TiN (100), bare, reaction [C6H5N]H* + InCp → [C6H5N]In* + CpH (InCp = (cyclopentadienyl)indium) at a full inhibitor layer of aniline (bound by aniline → C6H6N* + ½ H2; 4.5 per nm²), less one molecule per cell,, simulation cell cross-section 1.78 nm²; r2SCAN+rVV10; reacting H···C separation at the transition state 1.41 Å; reacting In···N separation at the transition state 2.33 Å; reacting N···H separation at the transition state 1.36 Å; reacting indium–carbon distance at the transition state, shortest of 5 2.51 Å; reacting In-C distance at the transition state, longest of 5 4.05 Å
clean amorphous Al2O3, reaction [C6H5N]H* + Ru(EtCp)2 → [C6H5N]Ru(EtCp)* + EtCpH (Ru(EtCp)2 = bis(ethylcyclopentadienyl)ruthenium) at a full inhibitor layer of aniline (bound by aniline → C6H6N* + H*; 2.7 per nm²), simulation cell cross-section 1.11 nm²; r2SCAN+rVV10 (remark: an unconfirmed saddle; one patch of a glass that a learned potential made); reacting H···C separation at the transition state 1.38 Å; reacting Ru···N separation at the transition state 2.28 Å; reacting N···H separation at the transition state 1.43 Å; reacting ruthenium–carbon distance at the transition state, shortest of 5 2.35 Å; reacting Ru-C distance at the transition state, longest of 5 3.87 Å
non-crystalline HfO2 with 6.7 surface OH groups per square nanometer, reaction O-H* + HfCp(OMe)3 → O-Hf(OMe)3* + CpH (HfCp(OMe)3 = (cyclopentadienyl)trimethoxohafnium) at a full inhibitor layer of butanethiol (bound by BuSH + OH* → C4H9S* + H2O; 3.3 per nm²), simulation cell cross-section 1.19 nm²; r2SCAN+rVV10 (remark: one patch of a glass that a learned potential made); reacting H···C separation at the transition state 1.39 Å; reacting Hf···O separation at the transition state 2.11 Å; reacting O···H separation at the transition state 1.27 Å; reacting hafnium–carbon distance at the transition state, shortest of 5 2.83 Å; reacting Hf-C distance at the transition state, longest of 5 3.75 Å
W(110) (clean surface), reaction [C6H5N]H* + LaCp3 → [C6H5N]La(C5H5)2* + CpH (LaCp3 = tris(cyclopentadienyl)lanthanum) at a full inhibitor layer of aniline (bound by aniline → C6H6N* + ½ H2; 2.7 per nm²), simulation cell cross-section 1.48 nm²; r2SCAN+rVV10; reacting H···C separation at the transition state 1.25 Å; reacting La···N separation at the transition state 2.80 Å; reacting N···H separation at the transition state 1.62 Å; reacting lanthanum–carbon distance at the transition state, shortest of 5 2.93 Å; reacting La-C distance at the transition state, longest of 5 3.11 Å
amorphous SiO2 with a methylated surface, used as a model of SiOCH, having 2.8 Si-CH3 and 1.4 OH per square nanometer, reaction O-H* + NiCp2 → O-Ni(C5H5)* + CpH (NiCp2 = bis(cyclopentadienyl)nickel) at a full inhibitor layer of (dimethylamino)trimethylsilane (bound by SiMe3(NMe2) + H* → SiC3H9* + C2H7N; 0.7 per nm²), simulation cell cross-section 1.45 nm²; r2SCAN+rVV10 (remark: one patch of a glass that a learned potential made; the slab may have a lower form); reacting H···C separation at the transition state 1.38 Å; reacting Ni···O separation at the transition state 1.91 Å; reacting O···H separation at the transition state 1.25 Å; reacting nickel–carbon distance at the transition state, shortest of 5 2.15 Å; reacting Ni-C distance at the transition state, longest of 5 3.45 Å
model Ru native oxide: disordered RuO2 overlayer on Ru(0001), 3.8 OH per nm², reaction O-H* + Ru(EtCp)2 → O-Ru(EtCp)* + EtCpH (Ru(EtCp)2 = bis(ethylcyclopentadienyl)ruthenium) at a full inhibitor layer of bis(dimethylamino)dimethylsilane (bound by SiMe2(NMe2)2 + H* → SiC4H12N* + C2H7N; 1.9 per nm²), less one molecule per cell,, simulation cell cross-section 1.57 nm²; r2SCAN+rVV10 (remark: one patch of a glass that a learned potential made); reacting H···C separation at the transition state 1.33 Å; reacting Ru···O separation at the transition state 2.01 Å; reacting O···H separation at the transition state 1.24 Å; reacting ruthenium–carbon distance at the transition state, shortest of 5 2.29 Å; reacting Ru-C distance at the transition state, longest of 5 3.62 Å